{"formula": "BCl3 adsorbed on bare diamond(100), with symmetric dimers (2×1)", "case": "coverage 0.99 per nm², intact", "xc": "r2SCAN+rVV10", "remark": "a lower magnetic state wasn't used; at best metastable, as a reacted form is lower in r2SCAN+rVV10", "shortest non-bonded adsorbate B to surface C distance [Å]": 3.25, "largest change in B-Cl bond length on adsorption [Å]": 0.005}